When the reaction C2* → 2 C* on Si/Ti-terminated C54-TiSi2(131) (axes a < b < c) is calculated with optB88-vdW//rev-vdW-DF2 (remark: not checked against measurements; the surface itself rearranges), the reaction energy for separately adsorbed reactants and products is 0.44 eV. We ran optB88-vdW//rev-vdW-DF2 on the loss of one F atom from adsorbed SiF<sub>4</sub> to the Ru(0001) surface, leaving SiF<sub>3</sub>* and F* (remark: not checked against measurements) and found that its reaction energy for separately adsorbed reactants and products is 0.09 eV. We ran HSE06-D3(BJ)//r²SCAN+rVV10 on the reaction CH3* + H* → CH4(g) (recombinative desorption) at two neighbouring rebonded atoms at a step's foot (Si-CH3 and Si-H) on Si(001)-(2×1):H surface with SB steps of the rebonded type, bare only at the reaction site (4.73 nm² cell) (remark: not checked against measurements; a state with two lone dangling bonds may have a lower, spin-polarized form) and found that its E<sub>rxn</sub> to fully separated products is 2.12 eV, its ΔE<sub>r</sub> to the adsorbed product state, prior to desorption is 1.95 eV and its energy of desorption of the gaseous product is 0.17 eV. We ran rev-vdW-DF2 on the surface step NH<sub>2</sub>* + O* ⟶ NH* + OH* on θ-CuAl<sub>2</sub>(001) terminated by Al (remark: not checked against measurements) and found that its reaction energy for separately adsorbed reactants and products is 0.54 eV.